Calculated properties

Within PET-OMAD-S (machine-learned potential), Al₂N₅Sc₂Y (R3m) is found to have a softest optical mode frequency at q = 0 (negative if unstable) of 111.0 cm-1, a direction-averaged lattice contribution to the thermal conductivity at room temperature of 7.939 W/m-K, a lattice thermal conductivity perpendicular to the c axis at room temperature of 8.423 W/m-K, a κL,c(300 K) of 6.970 W/m-K and an average κL at room temperature (isotopically pure) of 7.940 W/m-K.